Compound; Space group; System; Theory; Remark; Result; expt.
Ba3 Fe1 O8 Si2; C2/m, monoclinic; -; r2SCAN meta-GGA; -; "maximum atomic magnetic moment μ_max 3.39 μ_B; saturation magnetic polarisation Js 0.00 T"; -
2H-MoS2; -; -; vdW-DF-cx; -; heat of formation -0.97 eV atom⁻¹; formation enthalpy -271.8 kJ/mol (molybdenite, 298.15 K)
ScTe2; P-3m1; -; DFT-LDA; -; bulk modulus 37 GPa; -
hafnium zirconium sulfide HfZr2S3; P4/nmm, tetragonal; -; r²SCAN+rVV10; -; "density 7.20 g cm⁻³; formation energy with respect to competing phases 227 meV per atom; atomization energy per atom 6.27 eV atom⁻¹; Fermi-level density of states 0.65 per eV per atom"; -
Be1 Co8 Ga3 Ta3 W1; Pm-3m, cubic; -; r2SCAN meta-GGA; -; "density 11.71 g cm⁻³; formation energy with respect to competing phases 53 meV per atom; atomization energy per atom 5.38 eV atom⁻¹; Fermi-level density of states 0.19 per eV per atom"; -
2H beta-GaSe; -; -; vdW-DF-cx; -; "density 5.02 g cm⁻³; formation energy with respect to competing phases -66 meV per atom"; density 5.03 g/cm³ (hexagonal)
PmTa26C27; P-3m1; -; r2SCAN meta-GGA; -; bulk modulus 327 GPa; -
Ag1 Ga1 Ge2 O6; C2/c, monoclinic; -; the study of doping limits (r²SCAN, against HSE06's band edges); -; EF − EV at the p-type doping limit 1.01 eV; -
NiZr2N2Se2; R-3m; -; r2SCAN meta-GGA; -; volume per atom 15.7 Å3/atom; -
bismuth aluminum oxide BiAlO4; I4_1md, tetragonal; -; r2SCAN meta-GGA; -; computed band gap 0.31 eV; -
ruthenium rhodium silicide Ru15RhSi16; Fm-3m, cubic; -; r2SCAN meta-GGA; -; "density 8.65 g cm⁻³; formation energy with respect to competing phases 33 meV per atom; atomization energy per atom 6.09 eV atom⁻¹; Fermi-level density of states 0.14 per eV per atom"; -
praseodymium platinum antimonide PrPtSb; P6_3mc, hexagonal; (11-24) facet; r2SCAN meta-GGA; -; specific surface energy 0.96 J m⁻²; -
Gd1 Na1 O48 V16 Zn6; C2, monoclinic; -; r2SCAN meta-GGA; -; volume per atom 11.3 Å3/atom; -
lithium lanthanum vanadium oxide LiLa2VO6; R-3, rhombohedral; -; HSE06 hybrid DFT; -; volume per atom 11.5 Å3/atom; -
Ge1 Nb4 Se8; R3m, rhombohedral; -; r²SCAN+rVV10; the magnetic order is undecided; net magnetization 0.00 Bohr magnetons per atom; -
potassium bismuth protactinium oxide K2BiPaO6; Fm-3m, cubic; -; DFT (PBEsol); -; bulk modulus 131 GPa; -
hafnium niobium carbide Hf3NbC4; Cmmm, orthorhombic; -; r2SCAN meta-GGA; -; volume per atom 12.1 Å3/atom; -
BaNb2O6; P-3; -; HSE06 hybrid DFT; -; net magnetization 0.00 Bohr magnetons per atom; -
Cl5 Ga7 Te8; P1, triclinic; -; r²SCAN+rVV10; -; computed band gap 0.94 eV; -
LaBi3O6; P1; -; r2SCAN meta-GGA; -; volume per atom 18.4 Å3/atom; -
NaNbN2; P2/c; -; HSE06 hybrid DFT; -; computed band gap 2.24 eV; -
barium chromium vanadium fluoride Ba16CrV7F48; P-1, triclinic; -; r²SCAN+U; -; "density 4.73 g cm⁻³; formation energy with respect to competing phases 45 meV per atom"; -
lead mercury ruthenium oxide Pb3HgRu4O14; C2, monoclinic; -; r2SCAN meta-GGA; -; net magnetization 0.00 Bohr magnetons per atom; -
indium zirconium nitride In2Zr8N9; P-6m2, hexagonal; -; r²SCAN, for its lowest face; -; "surface formation energy per unit area 0.28 J m⁻²; work function 3.84 eV"; -
Li1 Sb1 Sr2 Te1; P6_3/mmc, hexagonal; -; HSE06 hybrid DFT; -; computed band gap 1.69 eV; -
rubidium antimonide Rb2Sb3; Fmmm, orthorhombic; -; HSE06 hybrid DFT; -; "computed direct band gap 0.34 eV; computed electronic band gap Eg with SOC included 0.33 eV"; -
titanium molybdenum carbide TiMo3C4; Pm, monoclinic; (11-2) facet; r2SCAN meta-GGA; -; specific surface energy 2.23 J m⁻²; -
lanthanum gallium silicide LaGaSi; I4_1md, tetragonal; -; r²SCAN+rVV10; -; heat of formation -0.83 eV atom⁻¹; -
PdPt3Sn4 intermetallic; P-3m1, trigonal; -; r2SCAN meta-GGA; -; computed band gap 0.00 eV; -
iron cobalt boride Fe3CoB4; Pmm2, orthorhombic; -; r2SCAN meta-GGA; -; "modulus of rigidity 173 GPa; elastic modulus 424 GPa"; -
La9C56; C2/m; -; r²SCAN+rVV10; -; heat of formation -0.14 eV atom⁻¹; -
Se8O15; C2; -; r2SCAN meta-GGA; -; "density 4.01 g cm⁻³; formation energy with respect to competing phases 42 meV per atom; atomization energy per atom 3.38 eV atom⁻¹"; -